First-principles data

crystal; case; method; remark; surface energy (mean of both faces, relative to the crystal and free HF and H2O at 0 K) [J/m2]; energy relative to the bulk monoclinic (P21/c) phase and free HF and H2O at 0 K [meV per cation]; energy of the crystal that it was cut from relative to the bulk monoclinic (P21/c) phase [meV per cation]; magnitude of the difference between its faces' vacuum levels [eV]
unsupported 5-cation-layer Hf0.5Zr0.5O2 (111) slab cleaved from the centrosymmetric orthorhombic Pbcn phase; hkl for a 4.9 × 5.7 × 5.2 Å cell, Hf/Zr planes alternating, 2 × (O → 2 F) per face per 48 Å²; r²SCAN on r²SCAN+rVV10 geometries; not checked against measurements; -0.28; 23.7; 107.4; 0.06